DFT results

Compound  Symmetry  System  Theory  Remark  Result
Al2PBi  I-42d, #122  -  PBEsol on HSE06 bands with spin–orbit coupling  -  μh (∥ c, 300 K) 473.3 cm2/V·s; hole mobility along the stress direction at 300 K 473.3 cm2/V·s
Al2PAs  P-4m2, #115  external pressure of 4 GPa  PBEsol on HSE06 bands with spin–orbit coupling  doubtful  μh (∥ c, 300 K) 163.9 cm2/V·s
GeSi2  P-3m1, #164  -  PBEsol on HSE06 bands with spin–orbit coupling  -  μh (∥ c, 300 K) 982.8 cm2/V·s; hole mobility μ⊥ at 300 K (perpendicular to the strain plane) 982.8 cm2/V·s